Computed values

monoclinic NbHf4C2N3 in C2/m, no. 12, neutral vacancy on the nitrogen sublattice (V_N) (next to 6 Hf), 30-atom host supercell | r2SCAN meta-GGA | mean radial shift ⟨Δr⟩ of the defect's first neighbours (negative if inward) 0.057 angstrom | largest displacement of a host atom 0.084 angstrom